Simulation summary

[r2SCAN+D3(BJ)-ATM] Ca5As4P4 (C2/m), tin-on-arsenic substitution (SnAs), 1 in 8 (remark: doubtful: the moment doesn't fit the electron count, so bands are partly filled on this k-mesh): net spin moment of the cell = 0.778 μB, largest spin moment on one atom = 0.148 μB
[DD-r2SCANH+SOC] BiSrNO5 (P1), neutral oxygen vacancy (VO) (site 5 of 6), 32-atom cell: calculated widest gap near the Fermi level = 2.829 eV, calculated gap between filled and empty levels = 2.829 eV